Calculated properties

rev-vdW-DF2//r2SCAN+rVV10 gives the reaction O-H* + HfCp2Cl2 → O-Hf(C5H5)2Cl* + HCl (HfCp2Cl2 = dichlorobis(cyclopentadienyl)hafnium) at a full inhibitor layer of bis(dimethylamino)dimethylsilane (bound by SiMe2(NMe2)2 + H* → SiC4H12N* + C2H7N; 2.1 per nm²) on amorphous SiO₂ with 4.1 OH/nm² (surface cell area 1.45 nm²) (remark: not checked against measurements; one patch of a glass that a learned potential made; the slab has a lower form) a final-state energy with products adsorbed, relative to reactants at infinite separation of 1.06 eV and a net reaction energy with reactants and products at infinite separation of 1.22 eV. DD-PBE0 on HSE06 geometries gives the complex formed by interstitial hydrogen and interstitial nitrogen in 4H-silicon carbide (4H polytype, charge +1, spin 1/2, about Cs symmetry, nucleus: Si with 4 C at 1.84 to 1.88 Å, 2.65 Å from the atom with the most spin, mean of 2 alike) a spin density integrated over the atom's Voronoi cell of 0.050 electrons.